Simulation summary

NbZr$_{2}$O$_{6}$ (Immm, no. 71), at 4 GPa
functional: vdW-DF-cx
density of states within about 0.2 eV of the Fermi level: 0.613 states/eV per atom

Ag5Ge2 (R-3m)
functional: DFT-PBEsol
density of states within about 0.2 eV of the Fermi level: 0.316 states/eV per atom